Simulation summary

With v2-sregTM, we obtain for a Sc$_{3}$ZrPd$_{2}$(101) slab (space group #123) (t$_{film}$ = 12.6 Å) a work function Φ of 3.88 eV. Calculations on a SrCa$_{4}$Ag$_{2}$(100) slab (space group #11) (t$_{film}$ = 7.7 Å) with HSE06 yield a work function Φ of 3.00 eV. Calculations on an Y$_{2}$GeSb(001) slab (space group #63) (t$_{film}$ = 8.2 Å) with r2SCAN+SOC yield a work function Φ of 3.50 eV. Calculations on a FeRh$_{2}$In(110) slab (space group #225) (t$_{film}$ = 8.7 Å) with r2SCAN yield a work function Φ of 4.55 eV. With r2SCAN, we obtain for a Ru$_{3}$RhAl$_{4}$(110) slab (space group #123) (t$_{film}$ = 4.2 Å) a work function Φ of 4.75 eV. Calculations on the (100) surface of VNi3 (space group Pmmn) (8.1 Å film) with HSE06 yield a work function Φ of 4.84 eV. With LDA, we obtain for a NaCdAs(001) slab (space group #62) (t$_{film}$ = 16.0 Å) a work function Φ of 3.31 eV. With r2SCAN, we obtain for the (101) surface of SrRu2Ge2 (space group I4/mmm) (11.9 Å film) a work function Φ of 4.53 eV. With LDA, we obtain for the (001) surface of Ir2RhAl8 (space group Immm) (11.4 Å film) a work function Φ of 4.58 eV. Calculations on the (110) surface of MgIrCoAl (space group F-43m) (16.8 Å film) with r2SCAN (remark: doubtful) yield a work function Φ of 4.28 eV. With PBEsol, we obtain for an AuCu$_{2}$(110) slab (space group #139) (t$_{film}$ = 8.6 Å) a work function Φ of 5.04 eV. With r2SCAN, we obtain for a (100) film of Cr4Ru (about 10 Å thick ({210} on the underlying cubic axes), with Mn for the outermost Cr) (remark: doubtful) a work function Φ of 4.10 eV.